First-principles data

orthorhombic Ni₃V₂O₈ (Cmce), (111) slab; r2SCAN+U; specific surface energy 1.15 J/m²